Q: What does PBEsol give for the (010) Cs2BaI4 surface (No. 12) (5.1 Å film)?
A: The surface energy is 0.13 J/m².

Task: estimate the TM result for the (10-10) CaAu2AgAl2 surface (No. 164) (7.7 Å film).
Answer: density of states within about 0.2 eV of the Fermi level 0.364 states/eV per atom